When NH4GeF3 (space group No. 160) is calculated with r2SCAN meta-GGA, the mass per unit volume is 1.64 g cm⁻³ and the E_coh per atom is 3.67 eV/atom.

When ZrRu2Si2 (space group No. 139) is calculated with linear response in PBEsol, the electron-phonon coupling constant λ is 0.42.